Computed values

1. K2NiP2 [Cmcm]: DFT-r2SCAN bulk over shear modulus 1.72, longitudinal sound speed 4.22 km/s, transverse sound speed 2.41 km/s, mean sound speed 2.68 km/s, Debye temperature 275 K, minimum lattice thermal conductivity 0.60 W/(m K)
2. HfZrRh4Zn2 [P4/mmm]: DFT-r2SCAN interband ε2 (3 eV) 14, interband ε2 (5 eV) 14